First-principles data

Ru(0001) slab with an ordered (2×2) overlayer of O adatoms in threefold hcp positions (¼ monolayer), O atom (bonded to 3 Ru of the surface) of reacted N2O (split into N2 (on Ru) and O (on Ru)), coverage 0.99 × 10¹⁴ cm⁻²
functional: r²SCAN ΔSCF on r²SCAN+rVV10 geometries
remark: not checked against measurements; other products may be lower
ΔBE(O 1s) vs. O bonded to N in N2O(g) (adsorbate-free surface work function Φ added): -6.66 eV
O 1s binding-energy shift excluding final-state relaxation, relative to O bound to N in gaseous N2O and aligned to the vacuum level by adding the adsorbate-free work function: -0.96 eV
final-state component ΔE_final of the O 1s shift from O bonded to N in N2O gas, after addition of the work function of the surface without adsorbate: -5.70 eV

gaseous AuBr, name: gold monobromide
functional: ωB97X-D3(BJ)
Hirshfeld charge q(Au): 0.27 e
Hirshfeld charge q(Br): -0.27 e

reaction Si(OH)2(NH2)(NHSiH3) + H2O → SiH3(NH2) + Si(OH)3(NH2) in aqueous solution, 1 M in pure H2O, no dissociation, no explicit solvent waters
functional: PBE0-D3(BJ)/SMD//B3LYP-D4
remark: checked against only a few measurements
free energy of reaction ΔG_r (T = 25 °C): -35.5 kJ mol⁻¹

TiN(111), with a full layer of NH in the places of the next N, surface N atom (bonded to 3 Ti, and to Mo of the adsorbate; 0.1 Å above the adsorbate-free surface's top heavy atom) beside the adsorbed product of the step N-H* + MoO2Cl2 → N-MoO2Cl* + HCl, coverage 1.08 per nm²
functional: r²SCAN on r²SCAN+rVV10 geometries
remark: an idealized termination; the product may have lower forms
Q_Bader of N (ground state): -1.48 e
Bader charge of N with the core hole (hole charge included): -1.29 e

amorphous In-Ga-Zn oxide (In:Ga:Zn = 2:2:1), Ga atom (bonded to 5 O; 3.82 Å from the defect) at interstitial H (charge -1; as H on metal; nearest metals Zn at 1.6 Å, In at 1.9 Å, In at 3.0 Å, Zn at 3.3 Å and Zn at 3.3 Å)
functional: LAK on r²SCAN geometries
remark: such values missed their lab check; a learned potential made the glass; usually not the lowest form at this charge; includes a lasting rearrangement of the glass
nuclear quadrupole coupling constant C_Q of ⁷¹Ga: -9.8 MHz

Ni(CO)4* dissociation to Ni(CO)3* + CO* on Ni-precovered NiAl(110) (Al/Ni termination, 22.4 Ni adatoms nm⁻²), cell cross-section 0.94 nm^2
functional: harmonic transition-state theory on RPBE//rev-vdW-DF2
remark: the surface itself rearranges; an adsorbed state may be short-lived; it may split as it lands; may be too fast, as any rise to the separated fragments isn't counted
log10 of the forward rate coefficient in s⁻¹ at 200 °C: 5.3
log10 of the forward rate coefficient in s⁻¹ at 300 °C: 6.6
log10 of the forward rate coefficient in s⁻¹ at 400 °C: 7.5

F_O defect in a-In-Zn-O (In/Zn = 5/1)
functional: DD-PBE0
remark: a learned potential made the glass; not checked against measurements; some sites trap no further electrons; some of its traps are shallow in r2SCAN, and may ionise in a larger cell
transition energy E(+1/-1), standard deviation over sites: 0.34 eV

product complex of the gas-phase reaction HfCpCl3 + SiH(OSiH3)3 → HfHCpCl2 + SiCl(OSiH3)3, singlet; second reactant: a molecular model of a hydride; surface modeled: silica
functional: PW6B95-D3(BJ)//ωB97X-D3(BJ)
remark: not checked against measurements
enthalpy relative to the separated reactants at 298 K: 35.1 kJ mol⁻¹

AlMe2(OiPr) adsorbed on amorphous SiO2 with 4.1 Si-CH3 per nm², molecularly adsorbed at 0.69 per nm²
functional: ωB97M-V//r²SCAN+rVV10
remark: not checked against measurements; one small patch, and a learned potential made the glass; counts from the monomer, though the vapour can be largely dimers
binding energy to the surface (negative if bound): -1.48 eV

BH* → B* + H* on Mo(111)
functional: r²SCAN+rVV10//rev-vdW-DF2
remark: the same calculation in rev-vdW-DF2 missed its lab check
activation energy from the adsorbed reactant: 0.43 eV

gas-phase reaction HF + SiH3OSiOSiH3 → SiHF(OSiH3)2, second reactant: a molecular model of a twofold Si, which is a silylene; surface modeled: silica
functional: ωB97M-V//ωB97X-D3(BJ)
remark: not checked against measurements
298 K reaction enthalpy: -292.1 kJ mol⁻¹
reaction free energy ΔG at 100 °C and 1 bar: -239.1 kJ mol⁻¹
reaction free energy ΔG at 200 °C and 1 bar: -224.2 kJ mol⁻¹
reaction free energy ΔG at 300 °C and 1 bar: -209.1 kJ mol⁻¹
reaction free energy ΔG at 400 °C and 1 bar: -193.9 kJ mol⁻¹

gaseous di-sec-butylamine (HNsBu2), C atom (bonded to 3 H and C; the 3rd highest in binding energy of 3 such; one of 2 alike), molecule in vacuo
functional: r²SCAN+rVV10
d(C–H): 1.09 angstrom
d(C–C): 1.52 angstrom

AlH(CH3)(a) → AlH(a) + CH3(a), RhAl(110), Al/Rh termination
functional: optB88-vdW//rev-vdW-DF2
remark: the same calculation in rev-vdW-DF2 missed its lab check; a bond is so stretched that an adsorbate may be little more than its pieces; the barrier may be far too high, as the path may not begin at the reactant's lowest pose
activation energy from the adsorbed reactant: 1.28 eV

P42/nmc-phase HfO2 whose cation sites are 6.25% Al and whose O sites are 1.56% vacant, the vacancies compensating the dopant, coherent with the (001) plane of the polar phase at -3% biaxial strain, in its own most stable orientation, one SQS supercell (Hf30Al2O63)
functional: DFT-r2SCAN
remark: not checked against measurements; the tetragonal cell is distorted, and is tetragonal only on average
direction-averaged optical permittivity: 4.60

gaseous [ZnF2]2, name: zinc difluoride dimer
functional: r²SCAN-D4//ωB97X-D3(BJ)
remark: not checked against measurements
AIE (cation rearranges): 12.43 eV
EA_v: 1.08 eV
EA (adiabatic, to the rearranged anion): 2.06 eV
anion vertical detachment energy (after anion rearrangement): 3.76 eV

the (21-32) twin boundary in AlB2-type TiB2
functional: DFT-r2SCAN
distance from the centre of the largest interstitial void to the nearest atomic nucleus: 1.87 angstrom

Al(CH3)3 adsorbed on Al-terminated θ-CuAl2(001) precovered with 1.6 acac per nm², 1.83 nm² cell, acac: acetylacetonate
functional: RPBE//rev-vdW-DF2
remark: the same calculation in rev-vdW-DF2 missed its lab check on clean surfaces; the surface itself rearranges
ΔE_ads (negative for stable adsorption): 0.07 eV

reactant complex of the gas-phase reaction Al(CH3CH(CH3)O)(CH3)2 + Si(OH)(OSiH3)3 → Al(CH3CH(CH3)O)(CH3)(OH) + Si(CH3)(OSiH3)3, singlet; second reactant: a molecular model of a lone silanol; surface modeled: silica
functional: r²SCAN-D4//ωB97X-D3(BJ)
remark: not checked against measurements
enthalpy relative to the separated reactants at 298 K: -96.7 kJ mol⁻¹

the gas-phase dissociative ionization e⁻ + Pt(MeCp)Me3 → Pt(MeCp)Me2 + CH3⁺ + 2 e⁻
functional: ωB97M-V//ωB97X-D3(BJ)
remark: not checked against measurements
thermodynamic threshold energy at 0 K: 11.95 eV

C_i in bcc W at the asymmetric Σ75 GB (3 -4 0)/(2 -11 10), 52.2°, number 96 of 135 candidate sites, most stable first, ranked by a machine-learned force field, solute areal density 0.66 nm⁻²
functional: LAK + Landauer transport
remark: the same calculation in r2SCAN missed its lab check on pure metals' clean boundaries
additional specific resistance due to the solute: -0.026 fΩ m²
specific resistance: 1.98 fΩ m²
mean reflection coefficient for electrons arriving from the (3 -4 0) grain: 58.5 %
mean reflection coefficient for electrons arriving from the (2 -11 10) grain: 58.3 %
area-normalised Landauer conductance, G/A: 0.2950 ×10¹⁵ S/m²

AlEt3 adsorbed on bare C54-TiSi2(001), molecularly adsorbed at 0.64 per nm²
functional: r²SCAN+rVV10
remark: the thin slab distorts; the surface is metastable, as it has a lower form
surface deformation energy: 0.23 eV
energy cost of distorting the adsorbate from its free geometry to its adsorbed geometry: 1.09 eV
interaction energy between the deformed adsorbate and the deformed surface: -3.57 eV
nonlocal correlation contribution to the adsorption energy (dispersion): -0.66 eV

a-InGaZnO4 obtained at a quenching rate of 3 K ps⁻¹, Ga atom (neighbours O at 1.82, 1.85 and 1.87 Å; nearest metal Zn at 3.04 Å; 1.8 Å from the defect) with the most spin in its sphere at an O vacancy (charge +1; the missing O was bonded to 1 In and 2 Ga; nearest metals Ga at 1.8 Å, Ga at 2.0 Å, In at 2.5 Å, In at 3.2 Å and Ga at 3.7 Å)
functional: DFT-r2SCAN
remark: not checked against measurements; a learned potential made the glass; this method's Ga and In couplings were 30 to 70% too small in two measured radicals; the isotropic part lacks core polarization; this form is never the stable one in HSE06
isotropic hyperfine parameter for ⁶⁹Ga: 1009 MHz
principal value of A(⁶⁹Ga) with the smallest magnitude: 955 MHz
intermediate-magnitude principal component of the gallium-69 hyperfine interaction: 956 MHz
principal value of A(⁶⁹Ga) with the largest magnitude: 1116 MHz

Pd5TlSe [P4/mmm], r2SCAN structure
functional: r²SCAN + Boltzmann transport with a constant relaxation time
remark: this method missed its lab check on Hall coefficients for a constant mean free path
ordinary Hall effect (OHE) coefficient in a weak a-axis magnetic field at 295 K (negative for electrons): -0.365 ×10⁻¹⁰ m³/C
ordinary Hall resistivity per unit field ρ_H/B at 295 K for weak B along c (negative for electron-like conduction): -4.03 ×10⁻¹⁰ m³/C
orientation-averaged normal Hall coefficient at 295 K (low field, negative for n-type conduction): -1.59 ×10⁻¹⁰ m³/C

the second transition state in the aqueous cleavage of the Ga-As bond of GaCl2(H2O)-AsH2 (a cluster model of GaAs) by OH⁻, 3 further explicit waters, etchant at 1 mol/L, hydrolysis; at this point: H transfer
functional: ωB97M-V/SMD//B3LYP-D4
central Ga atomic charge (IAO): 1.06 e
IAO-derived partial atomic charge on the As being displaced: -0.49 e